First-principles data

## beta-N₄Si₃ (P6₃/m), C_Si-Mg_Si, charge -2, C1 symmetry, local vibrational mode: the 3rd highest of 3 found about its light atoms, mostly of atoms other than the defect's C, in a phonon gap
r²SCAN results
remark: further local modes may be missing
fraction of the mode's kinetic energy on one N atom 1.32 Å from the defect C atom: 0.35
fraction of the mode's kinetic energy on one N atom 1.41 Å from the defect C atom: 0.21
normalised kinetic energy distribution (KED) weight of the Si atom contributing more to the mode out of 2 nearby: 0.17
fractional contribution of a nearby silicon atom to the kinetic energy of the mode (lesser of 2 such contributions): 0.10
proportion of the vibrational mode's kinetic energy localised on the carbon of the defect: 0.04

## 4H-CSi, Si_C center, 4H polytype, charge 0, C3v symmetry, local vibrational mode: the highest of 2, mainly a stretch of Si-Si, in a phonon gap
r²SCAN results
proportion of the vibrational mode's kinetic energy localised on the silicon of the defect: 0.44
modal kinetic energy fraction (one Si at 2.15 Å from the defect Si): 0.26
E_kin(atom)/E_kin(mode) for Si at 2.14 Å from the defect's Si (higher ratio of 2 such atoms): 0.10
mode localisation by kinetic energy fraction on the more weakly participating of 2 Si neighbours 2.14 Å from the defect's Si: 0.03
vibration angle of the defect's Si atom with respect to the c-axis: 14 deg